Simulation summary

According to PBEsol+DMFT, copper(II) metavanadate (CuV2O6) [#2] (uniaxially strained by +1% along [001]) has a largest persistent d-electron local moment in the paramagnet of 0.805 Bohr magnetons and a largest instantaneous d-shell moment m_inst of 0.934 Bohr magnetons.